{"compound": "β-Si3N4(0001) with 6.0 × 10¹⁴ cm⁻² OH and 6.0 × 10¹⁴ cm⁻² NH", "system": "reaction O-H* + Mo(MeCp)(CO)2(NO) → O-Mo(CO)2(NO)* + MeCpH (Mo(MeCp)(CO)2(NO) = dicarbonyl(methylcyclopentadienyl)(nitrosyl)molybdenum), 1.50 nm² cell, gas at 10 Pa", "method": "transition-state theory on r2SCAN+rVV10", "remark": "this method missed its lab check on sticking probabilities; a higher saddle may lie on the way; an unconfirmed saddle; the slab has a lower form", "activation energy of the reaction from the adsorbed state, from the local Arrhenius slope at 250 °C [eV]": 1.44, "log10 of the pre-exponential factor for the reaction from the adsorbed state in s⁻¹ at 250 °C": 12.1, "log10 k_fwd (k_fwd in s⁻¹, adsorbed reactant) at 250 °C": -1.8, "log10 of the reaction probability at 250 °C": -12.8}
{"compound": "Ta_Ni in δ-Ni2Si(100) (Ni-terminated, 0.7 Å below the surface)", "system": "axes b < a < c", "method": "BEEF-vdW on rescaled rev-vdW-DF2 geometries", "remark": "the same calculation in rev-vdW-DF2 missed its lab check on pure metals; a host atom moved far off its site; reference state: a whole plane shifted sideways, so it may depend on the slab's size", "E_segr from a like site at 3.8 Å depth to this site (negative if exothermic) [eV]": 0.18}
{"compound": "HN(CH3)2* on Mo(111)", "method": "rev-vdW-DF2", "nearest surface Mo distance from adsorbate N [Å]": 2.30, "d(C–N) in the adsorbate [Å]": 1.48}
{"compound": "structure obtained from a monolayer of MoS2 by exchanging 5.7 S/nm² for 2 O apiece", "system": "1.40 nm² cell", "method": "r2SCAN+rVV10", "remark": "a rebuilt layer, which a real surface needn't reach; from a provisional projection", "mean ICOHP in the starting surface of the molybdenum–sulfur back bonds that remain intact, surface Mo subsequently bonded to 1 added O [eV]": -3.46, "back-bond strength as mean ICOHP after modification, intact Mo–S bonds of surface Mo bonded to 1 added O [eV]": -3.42}
{"compound": "reaction Rh(MeCp)(chd)* → Rh(cyclo[C(CH2)CHCHCHCH])(chd)* + H* on Rh(111)", "system": "chd: 1,3-cyclohexadiene", "method": "harmonic transition-state theory on RPBE//rev-vdW-DF2", "remark": "the reactant is unbound in this method, so this means little", "lg(k_fwd/s⁻¹) at 200 °C": 8.4, "lg(k_fwd/s⁻¹) at 300 °C": 9.1, "lg(k_fwd/s⁻¹) at 400 °C": 9.7}
{"compound": "monoclinic HfO2(001)/amorphous SiO2 stack", "system": "O atom (bonded to 2 Si at 1.63 to 1.67 Å with an angle of 117°; 1.2 Å into the amorphous SiO2 from the interface) in a stack", "method": "r2SCAN ΔSCF on HSE06 geometries", "remark": "atoms' shifts narrowly missed their lab check; one small model of the interface; includes this model's interface dipole", "ΔEB(O 1s) relative to the average inside monoclinic HfO2 [eV]": 1.35}
{"compound": "substitutional Sb on one Si site 4.4 Å below the Si-terminated C54-TiSi2(111) surface", "system": "axes a < b < c", "method": "r2SCAN+rVV10 on rescaled rev-vdW-DF2 geometries", "remark": "the same calculation in rev-vdW-DF2 missed its lab check on pure metals; the clean surface is partly reconstructed", "ΔE_sub (Sb from SbH3(g) − 3/2 H2(g), Si to Si(s)) [eV]": -0.16}
{"compound": "a-InGaZnO4 (cooling rate 270 K/ps)", "system": "O atom (of a hydroxyl; neighbours Zn at 2.00 Å (which has 4 O), In at 2.16 Å (5 O), In at 2.60 Å (6 O); H at 0.977 Å; 0.98 Å from the defect) at interstitial H (charge +1; as a hydroxyl; nearest metals Zn at 2.3 Å, In at 2.5 Å, Zn at 2.8 Å, In at 2.9 Å and Zn at 3.1 Å)", "method": "r2SCAN with half a core hole", "remark": "such values missed their lab check; a learned potential made the glass", "change in oxygen K-edge X-ray absorption onset energy from that of the same atom without the defect [eV]": 2.16, "change in oxygen K-edge X-ray absorption centroid energy from that of the same atom without the defect [eV]": 1.36}